{"formula": "TiNi2", "sg": "P63/mmc", "case": "Al on the Ni site (site 1 of 2), 1 out of 24", "xc": "PBEsol", "energy of substitution [eV]": -0.76}
{"formula": "Pt5Pd", "sg": "P4/mmm", "case": "Cd on the Pd site, 1 out of 4", "xc": "HSE06", "density of states within about 0.4 eV of the Fermi energy [states/eV per atom]": 1.083}
{"formula": "Cu3NiTe4", "sg": "P-43m", "case": "P on the Te site, 1 out of 16", "xc": "HSE06", "remark": "doubtful: the cells may differ in a second way, such as a distortion that only some of them made, so their differences needn't come from the stated change", "energy of substitution [eV]": 0.08}
{"formula": "VWFe2 (110) surface", "sg": "P4/mmm", "case": "3.9 Å thick film", "xc": "PBEsol", "remark": "doubtful", "vacuum work function [eV]": 4.31}
{"formula": "PtAu15", "sg": "P-6m2", "case": "neutral missing Au atom (site 5 of 5), 32 atoms/cell", "xc": "PBEsol", "density of states within about 0.4 eV of the Fermi energy [states/eV per atom]": 0.338}
{"formula": "FeCo3Ni3", "sg": "R3m", "xc": "MACE-MPA-0 (machine-learned potential)", "lowest zone-center optical phonon frequency (negative if imaginary) [cm⁻¹]": 63.35}
{"formula": "RbK2Cu3As2", "sg": "R-3m", "case": "neutral missing Rb atom, 32-site supercell, all Δμ = 0 relative to the elemental phases", "xc": "MACE-MPA-0 (machine-learned potential)", "formation energy [eV]": 0.66}
{"formula": "TiWPt2Si4", "sg": "P2/m", "xc": "r2SCAN", "density of states within about 0.4 eV of the Fermi energy [states/eV per atom]": 0.374}